Calculated properties

HSE12s run on ordered Cd0.5Hg0.5S (11-20) surface (P3m1), 4.1 Å film finished: calculated band gap = 2.76 eV
HSE run on Y5CS5 (C2/m) finished: calculated band gap = 0.00 eV
HSE run on LaPtAl (0 0 1) surface (Pnma), 15.6 Å film finished: calculated band gap = 0.00 eV
DFT-LDA run on CaCo2B2N (I4/mmm) finished: calculated band gap = 0.00 eV
HISS run on Hf3Zr2C5 (I4/mmm), (110) surface, 9.3 Å film finished: calculated band gap = 0.00 eV
r2SCAN+SOC run on Y4ScCu5 (P4/mmm) finished: calculated band gap = 0.00 eV
HISS+SOC run on Nb2W3Mo4 (P-3m1) finished: calculated band gap = 0.00 eV
HSEsol run on Ag7Al (1 0 0) surface (I4/mmm), 10.1 Å film finished: calculated band gap = 0.00 eV
HISS run on Mg2Ag2BiSb (Imma) finished: calculated band gap = 0.00 eV
r²SCAN run on Ba2Mn3As2O2 (1 0 0) surface (I4/mmm), 5.9 Å film (remark: not the ground state) finished: calculated band gap = 0.00 eV
HSE run on CoPdGe2Si2 (11-20) surface (R3m), 7.9 Å film finished: calculated band gap = 0.00 eV
optB88-vdW run on ordered W0.5Mo0.5STe (P2/m), two-dimensional structure, 1 layer finished: calculated band gap = 1.22 eV